First-principles data

Crystal  Space group  Case  Theory  Remark  Result
OH-terminated amorphous HfO2 (6.7 OH nm⁻²)  -  reaction O-H* + hexyne → O-(hexyne·H)* (hexyne = 3-hexyne), 1.19 nm² cell, gas at 10 Pa  transition-state theory on ωB97M-V//r2SCAN+rVV10  r2SCAN+rVV10 missed its lab check on sticking probabilities; a lower path may exist; one patch of a glass that a learned potential made  log10 of the net rate per site in s⁻¹, ignoring competing reactions (150 °C) -13.7; log10 of the net rate per site in s⁻¹, ignoring competing reactions (250 °C) -11.4; log10 of the net rate per site in s⁻¹, ignoring competing reactions (350 °C) -9.9; log10 of the net rate per site in s⁻¹, ignoring competing reactions (450 °C) -8.8
Al1 N1  -  N–H complex (N_i–H_i), charge +1, spin 1/2, about C1 symmetry, nucleus: N with 1 H at 1.03 Å, 1 N at 1.34 Å and 2 Al at 1.90 to 1.93 Å, part of the defect, 1.34 Å from the atom with the most spin  HSE  -  net p spin on the atom (in its PAW sphere) 0.126 electrons
(110) silicon with a SiO2 overlayer  -  Si dangling bond (backed by three Si, a centre of the Pb family) near the interface, 0.9 Å into the Si from interface 1, total charge 0, reaction: Si• + NH3 → Si-NH2 + H  r²SCAN  one path at one site in one model; the released atom ends up bonded, not free; an end point may not be fully relaxed; more than one step, with one saddle converged; not checked against measurements  reverse barrier 0.60 eV
beta-Si3N4  -  O–O complex (O_i–O_i), charge -1, spin 1/2, about C1 symmetry, nucleus: N with 1 N at 1.36 Å and 2 Si at 1.73 to 1.75 Å, 1.36 Å from the atom with the most spin  r2SCAN on HSE06 geometries  the sign means little, as η is near 1  quadrupole coupling eQVzz/h of ¹⁴N -4.70 MHz
PhEt overlayer on Ru(10-15)  -  1.69 nm² cell, PhEt: ethylbenzene  rev-vdW-DF2  not checked against measurements  mean adsorption energy per adsorbate (negative if bound) (0.6 per nm²) -2.76 eV; mean adsorption energy per adsorbate (negative if bound) (1.2 per nm²) -2.55 eV; mean adsorption energy per adsorbate (negative if bound) (1.8 per nm²) -2.55 eV; mean adsorption energy per adsorbate (negative if bound) (2.4 per nm²) -2.47 eV
rutile GeO2  P42/mnm  Al atom occupying a Ge lattice site (Al_Ge), charge 0, spin 1/2, about Cs symmetry, nucleus: O with 2 Ge at 1.85 to 1.87 Å and 1 Al at 1.91 Å, 2.66 Å from the atom with the most spin, mean of 2 alike  r2SCAN on HSE06 geometries  in a test radical the isotropic part was over 25% off the all-electron value  isotropic ¹⁷O hyperfine coupling a -6.64 MHz; axial ¹⁷O hyperfine coupling b (A∥ = a + 2b) -8.18 MHz
bare Mo(110)  -  reaction MoOF4 → MoF4* + O* at a full inhibitor layer of aniline (bound by aniline → C6H6N* + ½ H2; 2.6 per nm²), 1.54 nm² cell  r2SCAN+rVV10  not checked against measurements; an unconfirmed saddle; the adsorbed precursor is ionized, so this holds only at about one per cell  activation barrier (from the adsorbed state) 1.08 eV
Pt1 Si1  Pnma  C atom occupying a Si lattice site (C_Si)  GGA-PBEsol  not checked against measurements; the crystal distorts easily, so it may depend on the cell  formation energy relative to that of C's most stable site (extreme Pt-rich limit, where a native defect costs no energy) 1.17 eV; formation energy relative to that of C's most stable site (extreme Si-rich limit, where a native defect costs no energy) 3.10 eV; formation energy relative to that of C's most stable site (chemical potentials midway between their two extremes) 2.14 eV